{"formula": "beryllium sulphate", "sg": "Pc", "xc": "DFT-PBE", "mass per unit volume [g/cc]": 2.37, "E_compound − E_competing phases [meV/atom]": 4, "cohesion energy [eV per atom]": 5.02, "measured": "BeSO4 (tetragonal, I-4): density 2.5 g/cm³ (298 K)"}
{"formula": "P2Rh2Sr", "sg": "I4/mmm", "xc": "DFT (r2SCAN)", "mass per unit volume [g/cc]": 6.39, "E_compound − E_competing phases [meV/atom]": 50, "cohesion energy [eV per atom]": 4.94, "total DOS at the Fermi energy [per eV per atom]": 0.58}
{"formula": "ZrSF", "sg": "P4/nmm", "xc": "DFT-PBE", "mass per unit volume [g/cc]": 5.40, "E_compound − E_competing phases [meV/atom]": 322, "cohesion energy [eV per atom]": 5.66, "total DOS at the Fermi energy [per eV per atom]": 0.75}
{"formula": "BC4MoV4", "sg": "Cmcm", "case": "NSP calculation", "xc": "DFT-PBE", "mass per unit volume [g/cc]": 6.38, "cohesion energy [eV per atom]": 7.01, "total DOS at the Fermi energy [per eV per atom]": 0.51}
{"formula": "Cs2HfSe3", "sg": "Cmcm", "case": "NSP calculation", "xc": "DFT-PBE", "mass per unit volume [g/cc]": 4.89, "cohesion energy [eV per atom]": 4.01}
{"formula": "rubidium tantalate", "sg": "R3m", "xc": "r2SCAN+rVV10", "mass per unit volume [g/cc]": 7.97, "cohesion energy [eV per atom]": 6.44}
{"formula": "RbSn", "sg": "C2/c", "xc": "DFT (r2SCAN)", "mass per unit volume [g/cc]": 3.84, "E_compound − E_competing phases [meV/atom]": -128, "cohesion energy [eV per atom]": 2.37}
{"formula": "RbZnIn2P3", "sg": "Ama2", "xc": "DFT (r2SCAN)", "mass per unit volume [g/cc]": 4.32, "E_compound − E_competing phases [meV/atom]": 27, "cohesion energy [eV per atom]": 2.88}
{"formula": "CoNi2Re", "sg": "Pmmn", "xc": "DFT (r2SCAN)", "mass per unit volume [g/cc]": 13.23, "E_compound − E_competing phases [meV/atom]": 106, "cohesion energy [eV per atom]": 5.34, "total DOS at the Fermi energy [per eV per atom]": 0.57}
{"formula": "Br5I3Nb2", "sg": "Cm", "xc": "r2SCAN+rVV10", "mass per unit volume [g/cc]": 5.03, "cohesion energy [eV per atom]": 3.39}
{"formula": "Cs2Co3S4", "sg": "Ibam", "xc": "DFT (r2SCAN)", "mass per unit volume [g/cc]": 4.29, "E_compound − E_competing phases [meV/atom]": -46, "cohesion energy [eV per atom]": 3.90}
{"formula": "Cu5Ga3La", "sg": "Cmcm", "xc": "DFT (r2SCAN)", "mass per unit volume [g/cc]": 7.59, "cohesion energy [eV per atom]": 3.82, "total DOS at the Fermi energy [per eV per atom]": 0.37}
{"formula": "lithium indium selenide", "sg": "C222", "case": "NSP calculation", "xc": "DFT (r2SCAN)", "mass per unit volume [g/cc]": 4.44, "cohesion energy [eV per atom]": 3.31, "measured": "LiInSe2 (orthorhombic, Pna21): density 4.47 g/cm³"}
{"formula": "RbCu2TaTe4", "sg": "Ama2", "xc": "r2SCAN+rVV10", "mass per unit volume [g/cc]": 6.08, "cohesion energy [eV per atom]": 3.96}
{"formula": "K2NaO6Os", "sg": "Fmm2", "xc": "DFT (r2SCAN)", "mass per unit volume [g/cc]": 4.43, "E_compound − E_competing phases [meV/atom]": 34, "cohesion energy [eV per atom]": 4.22}
{"formula": "HfAsPS2", "sg": "P3m1", "xc": "r2SCAN+rVV10", "mass per unit volume [g/cc]": 5.10, "E_compound − E_competing phases [meV/atom]": 44, "cohesion energy [eV per atom]": 4.93}